Simulation summary

Heusler Cu$_{2}$InZr (structure optimized with r2SCAN) was studied in LAK, where its G/A (ballistic) across (001) equals 0.527 ×10¹⁵ S/m², its G/A (ballistic) across (110) equals 0.562 ×10¹⁵ S/m² and its G/A (ballistic) across (111) equals 0.598 ×10¹⁵ S/m².

In$_{4}$PdSr [Cmcm] (r2SCAN-relaxed structure, a < c < b) was studied in HSE06, where its G/A (ballistic) across (001) equals 0.415 ×10¹⁵ S/m², its G/A (ballistic) across (100) equals 0.525 ×10¹⁵ S/m², its G/A (ballistic) across (010) equals 0.367 ×10¹⁵ S/m², its G/A (ballistic) across (110) equals 0.519 ×10¹⁵ S/m², its G/A (ballistic) across (101) equals 0.494 ×10¹⁵ S/m² and its G/A (ballistic) across (011) equals 0.419 ×10¹⁵ S/m².

Pb$_{3}$Y [Pm$\bar{3}$m] (structure optimized with r2SCAN) was studied in r²SCAN + SOC, where its G/A (ballistic) across (001) equals 0.572 ×10¹⁵ S/m², its G/A (ballistic) across (110) equals 0.561 ×10¹⁵ S/m² and its G/A (ballistic) across (111) equals 0.553 ×10¹⁵ S/m².

B$_{2}$CoMo$_{2}$ [Immm] was studied in LAK (remark: not checked against measurements), where its G/A (ballistic) across (001) equals 0.589 ×10¹⁵ S/m², its G/A (ballistic) across (100) equals 0.739 ×10¹⁵ S/m², its G/A (ballistic) across (010) equals 0.842 ×10¹⁵ S/m², its G/A (ballistic) across (110) equals 0.765 ×10¹⁵ S/m², its G/A (ballistic) across (101) equals 0.721 ×10¹⁵ S/m² and its G/A (ballistic) across (011) equals 0.779 ×10¹⁵ S/m².

rocksalt SbSc [Fm$\bar{3}$m] (structure optimized with r2SCAN) was studied in PBEsol (remark: without dispersion, so weakly bound layers or chains may lie too far apart), where its G/A (ballistic) across (001) equals 0.182 ×10¹⁵ S/m², its G/A (ballistic) across (110) equals 0.187 ×10¹⁵ S/m² and its G/A (ballistic) across (111) equals 0.191 ×10¹⁵ S/m².

Within PBEsol, L12 Al$_{3}$Li (remark: not checked against measurements) is found to have a G/A (ballistic) across (001) of 0.937 ×10¹⁵ S/m², a G/A (ballistic) across (110) of 0.948 ×10¹⁵ S/m², a G/A (ballistic) across (111) of 0.922 ×10¹⁵ S/m² and an average Sharvin conductance per unit area over all plane orientations of 0.941 ×10¹⁵ S/m².

BaIn$_{4}$Ir [Pmma] (crystal structure from r²SCAN, cell edges b, c, a in order of increasing length) was studied in LAK, where its G/A (ballistic) across (001) equals 0.198 ×10¹⁵ S/m², its G/A (ballistic) across (100) equals 0.236 ×10¹⁵ S/m², its G/A (ballistic) across (010) equals 0.311 ×10¹⁵ S/m², its G/A (ballistic) across (110) equals 0.304 ×10¹⁵ S/m², its G/A (ballistic) across (101) equals 0.231 ×10¹⁵ S/m² and its G/A (ballistic) across (011) equals 0.300 ×10¹⁵ S/m².

Al$_{3}$Ru$_{2}$ [I4/mmm] was studied in HSE06 (remark: not checked against measurements), where its G/A (ballistic) across (001) equals 0.289 ×10¹⁵ S/m², its G/A (ballistic) across (100) equals 0.483 ×10¹⁵ S/m², its G/A (ballistic) across (110) equals 0.504 ×10¹⁵ S/m², its G/A (ballistic) across (101) equals 0.476 ×10¹⁵ S/m², its G/A (ballistic) across (111) equals 0.501 ×10¹⁵ S/m² and its average Sharvin conductance per unit area over all plane orientations equals 0.436 ×10¹⁵ S/m².

Within r²SCAN + SOC, YNiSi [Pnma] (r2SCAN structure, axes b < a < c) is found to have a G/A (ballistic) across (111) of 0.544 ×10¹⁵ S/m².

Within r²SCAN + SOC, Ru$_{2}$Si [Pnma] (r2SCAN-relaxed structure, b < a < c) is found to have a G/A (ballistic) across (001) of 0.486 ×10¹⁵ S/m², a G/A (ballistic) across (100) of 0.469 ×10¹⁵ S/m², a G/A (ballistic) across (010) of 0.732 ×10¹⁵ S/m², a G/A (ballistic) across (110) of 0.638 ×10¹⁵ S/m², a G/A (ballistic) across (101) of 0.503 ×10¹⁵ S/m² and a G/A (ballistic) across (011) of 0.670 ×10¹⁵ S/m².

Within r2SCAN, Au$_{5}$Ba [P6/mmm] (structure optimized with r2SCAN) is found to have a G/A (ballistic) across (0001) of 0.687 ×10¹⁵ S/m², a G/A (ballistic) across (10$\bar{1}$0) of 0.445 ×10¹⁵ S/m², a G/A (ballistic) across (11$\bar{2}$0) of 0.466 ×10¹⁵ S/m² and a G/A (ballistic) across (10$\bar{1}$1) of 0.632 ×10¹⁵ S/m².

Within r²SCAN + SOC, B$_{6}$Y [Pm$\bar{3}$m] (structure optimized with r2SCAN) is found to have a G/A (ballistic) across (001) of 0.510 ×10¹⁵ S/m², a G/A (ballistic) across (110) of 0.471 ×10¹⁵ S/m² and a G/A (ballistic) across (111) of 0.479 ×10¹⁵ S/m².